DFT results

| Crystal | Space group | System | Method | Remark | Result |
|---|---|---|---|---|---|
| BaZnCl4 | Pbcn | temperature: 300 | DFT (PBEsol) | - | lattice thermal conductivity in its best direction at 300 K by the Boltzmann equation in PBEsol 0.85 W/(m K); mean lattice thermal conductivity with one isotope of each element at 300 K by the Boltzmann equation in PBEsol 0.69 W/(m K); share of the heat-carrying phonons' scattering that is by four-phonon collisions at 300 K by the Boltzmann equation in PBEsol 20.0 %; free path beyond which half of the heat is carried at 300 K by the Boltzmann equation in PBEsol 13.5 nm; lattice thermal conductivity along a at 300 K by the Boltzmann equation in PBEsol 0.85 W/(m K); lattice thermal conductivity along b at 300 K by the Boltzmann equation in PBEsol 0.65 W/(m K) |
| Hf6ON | R-3 | temperature: 300, grain: 20 | DFT (PBEsol) | without scattering by electrons; metallic, and in good metals electrons carry most of the heat; the lattice part leaves out scattering by electrons, so may be too high | lattice thermal conductivity in its best direction at 300 K by the Boltzmann equation in PBEsol 14.15 W/(m K); mean lattice thermal conductivity with one isotope of each element at 300 K by the Boltzmann equation in PBEsol 13.57 W/(m K); lattice thermal conductivity along a at 300 K by the Boltzmann equation in PBEsol 12.62 W/(m K); lattice thermal conductivity along b at 300 K by the Boltzmann equation in PBEsol 12.62 W/(m K); lattice thermal conductivity along c at 300 K by the Boltzmann equation in PBEsol 14.15 W/(m K) |
| Zn2TeSe | R3m | temperature: 300 | DFT (PBEsol) | - | lattice thermal conductivity in its best direction at 300 K by the Boltzmann equation in PBEsol 11.28 W/(m K); mean lattice thermal conductivity with one isotope of each element at 300 K by the Boltzmann equation in PBEsol 11.45 W/(m K); share of the heat-carrying phonons' scattering that is by four-phonon collisions at 300 K by the Boltzmann equation in PBEsol 18.7 %; free path beyond which half of the heat is carried at 300 K by the Boltzmann equation in PBEsol 106.7 nm; lattice thermal conductivity along a at 300 K by the Boltzmann equation in PBEsol 11.28 W/(m K); lattice thermal conductivity along b at 300 K by the Boltzmann equation in PBEsol 11.28 W/(m K) |
| TiSbO4 | P-1 | temperature: 300 | DFT (PBEsol) | - | lattice thermal conductivity in its best direction at 300 K by the Boltzmann equation in PBEsol 3.76 W/(m K); mean lattice thermal conductivity with one isotope of each element at 300 K by the Boltzmann equation in PBEsol 3.12 W/(m K); share of the heat-carrying phonons' scattering that is by four-phonon collisions at 300 K by the Boltzmann equation in PBEsol 9.6 %; free path beyond which half of the heat is carried at 300 K by the Boltzmann equation in PBEsol 26.4 nm; lattice thermal conductivity along a at 300 K by the Boltzmann equation in PBEsol 3.75 W/(m K); lattice thermal conductivity along b at 300 K by the Boltzmann equation in PBEsol 2.65 W/(m K) |
| KGaSb4 | Pnma | temperature: 300 | DFT (PBEsol) | - | lattice thermal conductivity in its best direction at 300 K by the Boltzmann equation in PBEsol 1.93 W/(m K); mean lattice thermal conductivity with one isotope of each element at 300 K by the Boltzmann equation in PBEsol 0.96 W/(m K); share of the heat-carrying phonons' scattering that is by four-phonon collisions at 300 K by the Boltzmann equation in PBEsol 15.0 %; free path beyond which half of the heat is carried at 300 K by the Boltzmann equation in PBEsol 10.4 nm; lattice thermal conductivity along a at 300 K by the Boltzmann equation in PBEsol 0.48 W/(m K); lattice thermal conductivity along b at 300 K by the Boltzmann equation in PBEsol 1.93 W/(m K) |
| Al2SiTe | I-42d | temperature: 300 | DFT (PBEsol) | - | lattice thermal conductivity in its best direction at 300 K by the Boltzmann equation in PBEsol 14.26 W/(m K); mean lattice thermal conductivity with one isotope of each element at 300 K by the Boltzmann equation in PBEsol 14.00 W/(m K); share of the heat-carrying phonons' scattering that is by four-phonon collisions at 300 K by the Boltzmann equation in PBEsol 11.0 %; free path beyond which half of the heat is carried at 300 K by the Boltzmann equation in PBEsol 212.1 nm; lattice thermal conductivity along a at 300 K by the Boltzmann equation in PBEsol 14.26 W/(m K); lattice thermal conductivity along b at 300 K by the Boltzmann equation in PBEsol 14.26 W/(m K) |
| Cd2Sn2AsP3 | C2 | temperature: 300 | DFT (PBEsol) | - | lattice thermal conductivity in its best direction at 300 K by the Boltzmann equation in PBEsol 12.60 W/(m K); mean lattice thermal conductivity with one isotope of each element at 300 K by the Boltzmann equation in PBEsol 12.23 W/(m K); share of the heat-carrying phonons' scattering that is by four-phonon collisions at 300 K by the Boltzmann equation in PBEsol 20.4 %; free path beyond which half of the heat is carried at 300 K by the Boltzmann equation in PBEsol 344.1 nm; lattice thermal conductivity along a at 300 K by the Boltzmann equation in PBEsol 12.05 W/(m K); lattice thermal conductivity along b at 300 K by the Boltzmann equation in PBEsol 11.19 W/(m K) |
| AgAlTe2 | I-42d | temperature: 300 | DFT (PBEsol) | - | lattice thermal conductivity in its best direction at 300 K by the Boltzmann equation in PBEsol 2.19 W/(m K); mean lattice thermal conductivity with one isotope of each element at 300 K by the Boltzmann equation in PBEsol 2.15 W/(m K); share of the heat-carrying phonons' scattering that is by four-phonon collisions at 300 K by the Boltzmann equation in PBEsol 26.0 %; free path beyond which half of the heat is carried at 300 K by the Boltzmann equation in PBEsol 85.9 nm; lattice thermal conductivity along a at 300 K by the Boltzmann equation in PBEsol 2.19 W/(m K); lattice thermal conductivity along b at 300 K by the Boltzmann equation in PBEsol 2.19 W/(m K) |
| AgAl3As2Te2 | P-4m2 | temperature: 300 | DFT (PBEsol) | - | lattice thermal conductivity in its best direction at 300 K by the Boltzmann equation in PBEsol 3.94 W/(m K); mean lattice thermal conductivity with one isotope of each element at 300 K by the Boltzmann equation in PBEsol 3.09 W/(m K); share of the heat-carrying phonons' scattering that is by four-phonon collisions at 300 K by the Boltzmann equation in PBEsol 24.0 %; free path beyond which half of the heat is carried at 300 K by the Boltzmann equation in PBEsol 16.6 nm; lattice thermal conductivity along a at 300 K by the Boltzmann equation in PBEsol 3.94 W/(m K); lattice thermal conductivity along b at 300 K by the Boltzmann equation in PBEsol 3.94 W/(m K) |
| Ba5Al6O14 | Cmc21 | temperature: 300 | DFT (PBEsol) | - | lattice thermal conductivity in its best direction at 300 K by the Boltzmann equation in PBEsol 2.88 W/(m K); mean lattice thermal conductivity with one isotope of each element at 300 K by the Boltzmann equation in PBEsol 2.51 W/(m K); share of the heat-carrying phonons' scattering that is by four-phonon collisions at 300 K by the Boltzmann equation in PBEsol 8.6 %; free path beyond which half of the heat is carried at 300 K by the Boltzmann equation in PBEsol 45.4 nm; lattice thermal conductivity along a at 300 K by the Boltzmann equation in PBEsol 2.53 W/(m K); lattice thermal conductivity along b at 300 K by the Boltzmann equation in PBEsol 2.88 W/(m K) |
| Ca6TiO8 | Fm-3m | temperature: 300 | DFT (PBEsol) | - | lattice thermal conductivity in its best direction at 300 K by the Boltzmann equation in PBEsol 7.13 W/(m K); mean lattice thermal conductivity with one isotope of each element at 300 K by the Boltzmann equation in PBEsol 7.19 W/(m K); share of the heat-carrying phonons' scattering that is by four-phonon collisions at 300 K by the Boltzmann equation in PBEsol 4.4 %; free path beyond which half of the heat is carried at 300 K by the Boltzmann equation in PBEsol 54.7 nm; lattice thermal conductivity along a at 300 K by the Boltzmann equation in PBEsol 7.13 W/(m K); lattice thermal conductivity along b at 300 K by the Boltzmann equation in PBEsol 7.13 W/(m K) |
| chalcopyrite AgAlSe2 | I-42d | temperature: 300, grain: 20 | DFT (PBEsol) | - | lattice thermal conductivity in its best direction at 300 K by the Boltzmann equation in PBEsol 0.90 W/(m K); mean lattice thermal conductivity with one isotope of each element at 300 K by the Boltzmann equation in PBEsol 0.86 W/(m K); share of the heat-carrying phonons' scattering that is by four-phonon collisions at 300 K by the Boltzmann equation in PBEsol 34.6 %; free path beyond which half of the heat is carried at 300 K by the Boltzmann equation in PBEsol 7.8 nm; lattice thermal conductivity along a at 300 K by the Boltzmann equation in PBEsol 0.90 W/(m K); lattice thermal conductivity along b at 300 K by the Boltzmann equation in PBEsol 0.90 W/(m K) |